KNdP4O12 (P21)
functional: r²SCAN
number of 2p electrons per oxygen atom in filled states: 5.0
occupied O 2p band center relative to the valence band maximum: -2.78 eV

C16H12N2O5 (P-1, no. 2)
functional: r²SCAN+rVV10
number of 2p electrons per carbon atom in filled states: 2.6
occupied C 2p band center relative to the valence band maximum: -5.29 eV
number of 1s electrons per hydrogen atom in filled states: 0.6
occupied H 1s band center relative to the valence band maximum: -6.25 eV
number of 2p electrons per oxygen atom in filled states: 4.5
occupied O 2p band center relative to the valence band maximum: -4.18 eV

Pu2LiRbS4 (Cmcm, no. 63)
functional: r²SCAN
number of 4p electrons per rubidium atom in filled states: 6.0
occupied Rb 4p band center relative to the valence band maximum: -11.31 eV
number of 6d electrons per plutonium atom in filled states: 2.0
number of 5f electrons per plutonium atom in filled states: 5.3
occupied Pu 5f band center relative to the valence band maximum: -1.03 eV
number of 3p electrons per sulfur atom in filled states: 4.7

Pd20Mg3Si6 (Fm-3m, no. 225)
functional: r²SCAN
number of 4d electrons per palladium atom in filled states: 9.4
barycentre of the filled part of the Pd 4d band referenced to the Fermi energy: -3.28 eV
number of 3p electrons per silicon atom in filled states: 2.7
barycentre of the filled part of the Si 3p band referenced to the Fermi energy: -4.66 eV

AlTa3N (Cmcm, no. 63)
functional: r²SCAN
number of 5d electrons per tantalum atom in filled states: 3.9
barycentre of the filled part of the Ta 5d band referenced to the Fermi energy: -3.04 eV
number of 3p electrons per aluminum atom in filled states: 2.3
barycentre of the filled part of the Al 3p band referenced to the Fermi energy: -3.48 eV
number of 2p electrons per nitrogen atom in filled states: 4.0
barycentre of the filled part of the N 2p band referenced to the Fermi energy: -6.74 eV

HgTl2Cs2Se4 (P-1, no. 2)
functional: r²SCAN+rVV10
number of 5p electrons per cesium atom in filled states: 5.9
occupied Cs 5p band center relative to the valence band maximum: -8.44 eV
number of 6s electrons per thallium atom in filled states: 1.8
occupied Tl 6s band center relative to the valence band maximum: -4.68 eV
number of 6p electrons per thallium atom in filled states: 1.2
number of 5d electrons per mercury atom in filled states: 9.9

HfY2Ge2 (P4/mbm, no. 127)
functional: r²SCAN
number of 4p electrons per germanium atom in filled states: 3.1
barycentre of the filled part of the Ge 4p band referenced to the Fermi energy: -2.33 eV

In2Cu2PtPdZr2 (P-4m2, no. 115)
functional: r²SCAN
number of 3d electrons per copper atom in filled states: 9.7
barycentre of the filled part of the Cu 3d band referenced to the Fermi energy: -3.12 eV
number of 5s electrons per indium atom in filled states: 1.1
barycentre of the filled part of the In 5s band referenced to the Fermi energy: -6.53 eV
number of 5p electrons per indium atom in filled states: 2.6
barycentre of the filled part of the In 5p band referenced to the Fermi energy: -3.13 eV

MnMg3N3 (Cmcm, no. 63)
functional: r²SCAN
number of 3d electrons per manganese atom in filled states: 5.4
occupied Mn 3d band center relative to the valence band maximum: -2.88 eV
number of 2p electrons per nitrogen atom in filled states: 4.7
occupied N 2p band center relative to the valence band maximum: -3.63 eV

Ti2RbSbO6 (C2/c, no. 15)
functional: r²SCAN
number of 4p electrons per rubidium atom in filled states: 5.9
occupied Rb 4p band center relative to the valence band maximum: -9.08 eV
number of 3d electrons per titanium atom in filled states: 2.1
occupied Ti 3d band center relative to the valence band maximum: -3.17 eV
number of 5s electrons per antimony atom in filled states: 1.5
occupied Sb 5s band center relative to the valence band maximum: -5.52 eV

Cu4YP2 (P4_2/mnm, no. 136)
functional: r²SCAN
number of 4d electrons per yttrium atom in filled states: 2.4
barycentre of the filled part of the Y 4d band referenced to the Fermi energy: -3.63 eV
number of 3d electrons per copper atom in filled states: 9.7
barycentre of the filled part of the Cu 3d band referenced to the Fermi energy: -3.70 eV
number of 3p electrons per phosphorus atom in filled states: 4.1
barycentre of the filled part of the P 3p band referenced to the Fermi energy: -4.65 eV

H2PoCl6 (C2/c)
functional: r²SCAN+rVV10
number of 1s electrons per hydrogen atom in filled states: 0.4
occupied H 1s band center relative to the valence band maximum: -4.53 eV
number of 6p electrons per polonium atom in filled states: 2.5
number of 3p electrons per chlorine atom in filled states: 5.4
occupied Cl 3p band center relative to the valence band maximum: -1.41 eV

C22H20Ag2F6N4O6S2 (P-1, no. 2)
functional: r²SCAN+rVV10
number of 2p electrons per nitrogen atom in filled states: 3.5
occupied N 2p band center relative to the valence band maximum: -4.47 eV
number of 1s electrons per hydrogen atom in filled states: 0.7
occupied H 1s band center relative to the valence band maximum: -5.60 eV
number of 3p electrons per sulfur atom in filled states: 1.4
occupied S 3p band center relative to the valence band maximum: -6.77 eV

Bi2BaSb (C2/m, no. 12)
functional: r²SCAN+rVV10
number of 5p electrons per barium atom in filled states: 6.0
barycentre of the filled part of the Ba 5p band referenced to the Fermi energy: -14.01 eV
number of 6s electrons per bismuth atom in filled states: 1.9
barycentre of the filled part of the Bi 6s band referenced to the Fermi energy: -10.89 eV
number of 6p electrons per bismuth atom in filled states: 3.4
barycentre of the filled part of the Bi 6p band referenced to the Fermi energy: -2.55 eV

Ca2CrN3 (P-1)
functional: r²SCAN
number of 3d electrons per chromium atom in filled states: 4.4
occupied Cr 3d band center relative to the valence band maximum: -3.73 eV
number of 2p electrons per nitrogen atom in filled states: 4.3
occupied N 2p band center relative to the valence band maximum: -3.25 eV

VWAsP (Pmn21)
functional: r²SCAN
number of 3d electrons per vanadium atom in filled states: 4.0
barycentre of the filled part of the V 3d band referenced to the Fermi energy: -2.19 eV
number of 5d electrons per tungsten atom in filled states: 5.2
barycentre of the filled part of the W 5d band referenced to the Fermi energy: -3.27 eV
number of 4s electrons per arsenic atom in filled states: 1.6
barycentre of the filled part of the As 4s band referenced to the Fermi energy: -12.08 eV

BaNiRhP2 (I-4m2)
functional: r²SCAN
number of 3p electrons per phosphorus atom in filled states: 4.0
barycentre of the filled part of the P 3p band referenced to the Fermi energy: -4.21 eV

V3LaBa3O12 (Cm, no. 8)
functional: r²SCAN
number of 5p electrons per barium atom in filled states: 5.9
occupied Ba 5p band center relative to the valence band maximum: -9.87 eV
number of 5d electrons per lanthanum atom in filled states: 1.0
occupied La 5d band center relative to the valence band maximum: -2.46 eV
number of 4f electrons per lanthanum atom in filled states: 0.2
occupied La 4f band center relative to the valence band maximum: -1.60 eV

Ti3NaRb2F12 (P2_1/m, no. 11)
functional: r²SCAN+U
number of 4p electrons per rubidium atom in filled states: 6.0
occupied Rb 4p band center relative to the valence band maximum: -10.90 eV
number of 3d electrons per titanium atom in filled states: 2.0
occupied Ti 3d band center relative to the valence band maximum: -3.69 eV
number of 2p electrons per fluorine atom in filled states: 5.6
occupied F 2p band center relative to the valence band maximum: -5.71 eV

ZnCu6Si (P-6m2, no. 187)
functional: r²SCAN
number of 3d electrons per copper atom in filled states: 9.8
barycentre of the filled part of the Cu 3d band referenced to the Fermi energy: -3.50 eV
number of 3d electrons per zinc atom in filled states: 10
barycentre of the filled part of the Zn 3d band referenced to the Fermi energy: -7.86 eV
number of 3p electrons per silicon atom in filled states: 3.5
barycentre of the filled part of the Si 3p band referenced to the Fermi energy: -4.53 eV

Tl2(PF6)Cl (R-3m)
functional: r²SCAN
number of 3p electrons per chlorine atom in filled states: 5.5
occupied Cl 3p band center relative to the valence band maximum: -0.80 eV
number of 2p electrons per fluorine atom in filled states: 5.5
occupied F 2p band center relative to the valence band maximum: -4.75 eV

YAgGe (P-62m)
functional: r²SCAN
number of 4p electrons per germanium atom in filled states: 3.4
barycentre of the filled part of the Ge 4p band referenced to the Fermi energy: -2.60 eV

PbIn2ThTe4 (P2/m)
functional: r²SCAN+rVV10
number of 6d electrons per thorium atom in filled states: 2.4
number of 5f electrons per thorium atom in filled states: 0.6
occupied Th 5f band center relative to the valence band maximum: -2.08 eV
number of 5s electrons per tellurium atom in filled states: 1.7
occupied Te 5s band center relative to the valence band maximum: -11.40 eV
number of 5p electrons per tellurium atom in filled states: 4.4

Al5Ca (P6/mmm, no. 191)
functional: r²SCAN
number of 3p electrons per aluminum atom in filled states: 2.3
barycentre of the filled part of the Al 3p band referenced to the Fermi energy: -3.70 eV